r2SCAN predicts that O on P's site next to O on P's site in zinc-blende GaP (F-43m) (charge -2, C1 symmetry, atom: the defect's O with the longer distance to its nearest Ga, with 3 Ga as neighbours) (remark: the cell may be too small) has an Einstein wavenumber ν̃_E in the stiffest direction with the remaining atoms held fixed of 476 cm-1, a ν̃_E (intermediate-stiffness axis, all other atoms fixed) of 430 cm-1 and a ν̃_E (softest axis, all other atoms fixed) of 256 cm-1.

PBEsol at r2SCAN's lattice predicts that Mg on Al's site next to Si on Al's site in wurtzite AlN (P63mc) (charge 0, C1 symmetry, atom: the defect's Si, with 4 N as neighbours) has an Einstein wavenumber ν̃_E in the stiffest direction with the remaining atoms held fixed of 580 cm-1.

r2SCAN gives Si on La's site next to a vacancy of O in hexagonal La2O3 (P-3m1) (charge +1, at a 4-fold site of O, C1 but nearly Cs symmetry, atom: the defect's Si, with 3 O as neighbours) an Einstein wavenumber ν̃_E in the stiffest direction with the remaining atoms held fixed of 494 cm-1, a ν̃_E (intermediate-stiffness axis, all other atoms fixed) of 451 cm-1 and a ν̃_E (softest axis, all other atoms fixed) of 434 cm-1.

r2SCAN predicts that N at the S position (N(S)) in 2H-WS2 (P63/mmc) (2H polytype, at the measured lattice, charge 0, C3v symmetry, atom: the defect's N, with 3 W as neighbours) has an Einstein wavenumber ν̃_E in the stiffest direction with the remaining atoms held fixed of 593 cm-1, a ν̃_E (intermediate-stiffness axis, all other atoms fixed) of 588 cm-1 and a ν̃_E (softest axis, all other atoms fixed) of 581 cm-1.

r2SCAN gives N at the O position complexed with Y at the Hf position (N(O)–Y(Hf)) in hafnon (HfSiO4) (charge 0, Cs symmetry, atom: the defect's N, with 1 Si, 1 Hf and 1 Y as neighbours) an Einstein wavenumber ν̃_E in the stiffest direction with the remaining atoms held fixed of 772 cm-1, a ν̃_E (intermediate-stiffness axis, all other atoms fixed) of 376 cm-1 and a ν̃_E (softest axis, all other atoms fixed) of 252 cm-1.

r2SCAN predicts that Ga on Si's site next to S on C's site in 4H-SiC (P63mc) (4H polytype, charge 0, Cs symmetry, atom: the defect's S, with 3 Si and 1 Ga as neighbours) has an Einstein wavenumber ν̃_E in the stiffest direction with the remaining atoms held fixed of 424 cm-1, a ν̃_E (intermediate-stiffness axis, all other atoms fixed) of 407 cm-1 and a ν̃_E (softest axis, all other atoms fixed) of 369 cm-1.

HSE06 at r2SCAN's lattice gives Na at the Ga position (Na(Ga)) in beta-Ga2O3 (C2/m) (charge -2, at a 6-fold site of Ga, Cs symmetry, atom: the defect's Na, with 6 O as neighbours) an Einstein frequency along the stiffest axis (all other atoms fixed, 80-site supercell, single k-point) of 344 cm-1.

r2SCAN predicts that N at the O position complexed with N at the O position (N(O)–N(O)) in rutile SnO2 (P42/mnm) (charge +2, C1 symmetry, atom: the other of the defect's two N, with 1 N and 2 Sn as neighbours) has an Einstein wavenumber ν̃_E in the stiffest direction with the remaining atoms held fixed of 944 cm-1, a ν̃_E (intermediate-stiffness axis, all other atoms fixed) of 527 cm-1 and a ν̃_E (softest axis, all other atoms fixed) of 377 cm-1.

r2SCAN gives N on the O site (N(O)) in sinoite (Si2N2O) (charge 0, Cs symmetry, atom: the defect's N, with 2 Si as neighbours) an Einstein wavenumber ν̃_E in the stiffest direction with the remaining atoms held fixed of 1011 cm-1, a ν̃_E (intermediate-stiffness axis, all other atoms fixed) of 414 cm-1 and a ν̃_E (softest axis, all other atoms fixed) of 350 cm-1.

r2SCAN gives Ga at the Si position complexed with S at the O position (Ga(Si)–S(O)) in α-quartz SiO2 (charge +1, C1 symmetry, atom: the defect's S, with 1 O, 1 Si and 1 Ga as neighbours) an Einstein wavenumber ν̃_E in the stiffest direction with the remaining atoms held fixed of 483 cm-1, a ν̃_E (intermediate-stiffness axis, all other atoms fixed) of 353 cm-1 and a ν̃_E (softest axis, all other atoms fixed) of 303 cm-1.

r2SCAN predicts that O on Se's site next to a vacancy of W in 2H-WSe2 (P63/mmc) (2H polytype, at the measured lattice, charge -3, Cs symmetry, atom: the defect's O, with 2 W as neighbours) has an Einstein wavenumber ν̃_E in the stiffest direction with the remaining atoms held fixed of 586 cm-1, a ν̃_E (intermediate-stiffness axis, all other atoms fixed) of 458 cm-1 and a ν̃_E (softest axis, all other atoms fixed) of 311 cm-1.

r2SCAN gives In on Ge's site next to interstitial F in diamond-cubic Ge (Fd-3m) (at the measured lattice, charge 0, C1 but nearly Cs symmetry, atom: the defect's F, with 1 Ge and 1 In as neighbours) (remark: the cell may be too small) an Einstein wavenumber ν̃_E in the stiffest direction with the remaining atoms held fixed of 521 cm-1, a ν̃_E (intermediate-stiffness axis, all other atoms fixed) of 227 cm-1 and a ν̃_E (softest axis, all other atoms fixed) of 107 cm-1.

r2SCAN predicts that Cd at the Ga position complexed with the Be interstitial (Cd(Ga)–Be(i)) in wurtzite GaN (P63mc) (charge +1, C1 but nearly Cs symmetry, atom: the defect's Be, with 3 N and 5 Ga as neighbours) has an Einstein wavenumber ν̃_E in the stiffest direction with the remaining atoms held fixed of 842 cm-1, a ν̃_E (intermediate-stiffness axis, all other atoms fixed) of 709 cm-1 and a ν̃_E (softest axis, all other atoms fixed) of 506 cm-1.

r2SCAN gives B at the Mg position complexed with an O monovacancy (B(Mg)–V(O)) in rock-salt MgO (charge +2, Cs symmetry, atom: the defect's B, with 3 O and 3 Mg as neighbours) an Einstein wavenumber ν̃_E in the stiffest direction with the remaining atoms held fixed of 1014 cm-1, a ν̃_E (intermediate-stiffness axis, all other atoms fixed) of 996 cm-1 and a ν̃_E (softest axis, all other atoms fixed) of 639 cm-1.

r2SCAN gives F on O's site next to N on O's site in alpha-SnO (P4/nmm) (charge 0, C2 symmetry, atom: the defect's N, with 4 Sn as neighbours) an Einstein wavenumber ν̃_E in the stiffest direction with the remaining atoms held fixed of 537 cm-1, a ν̃_E (intermediate-stiffness axis, all other atoms fixed) of 492 cm-1 and a ν̃_E (softest axis, all other atoms fixed) of 443 cm-1.

r2SCAN predicts that O at the P position complexed with Si at the In position (O(P)–Si(In)) in cubic InP (F-43m) (charge 0, Cs symmetry, atom: the defect's Si, with 1 O and 3 P as neighbours) has an Einstein wavenumber ν̃_E in the stiffest direction with the remaining atoms held fixed of 577 cm-1, a ν̃_E (intermediate-stiffness axis, all other atoms fixed) of 369 cm-1 and a ν̃_E (softest axis, all other atoms fixed) of 320 cm-1.